First-principles data

| Crystal | System | Theory | Remark | Gallium-71 quadrupolar coupling C_Q [MHz] |
|---|---|---|---|---|
| low-density non-crystalline InGaZnO$_4$ (mass density 5.53 g/cm³) | Ga atom (bonded to 4 O; 2.82 Å from the defect) at an O vacancy holding one H (charge -1; as H on metal; the missing O was bonded to 1 In, 1 Ga and 1 Zn; nearest metals Zn at 1.8 Å, In at 2.4 Å, Ga at 2.8 Å, In at 2.9 Å and Zn at 3.0 Å) | LAK on r2SCAN geometries | such values missed their lab check; a learned potential made the glass; metals trap two of the electrons, and in HSE06 such forms are almost never as stable as charge +1; includes a lasting rearrangement of the glass | 24.5 |